DFT results

Ti4PbSiN2 [P-6m2], at the lattice parameters of Ti4SnSiN2; PET-OMat-S (machine-learned potential); bulk elastic modulus 169 GPa
ordered YTa0.5Nb0.5O4 [P2]; HSE06; theoretical minimum direct band gap 5.421 eV; median energy of optical transitions 10.20 eV